First-principles data

MnFe3 in I4/mmm, (100) surface, 6.9 Å film
functional: BEEF-vdW
remark: doubtful: it includes the strain energy of another functional's geometry
surface energy: 2.8 J/m^2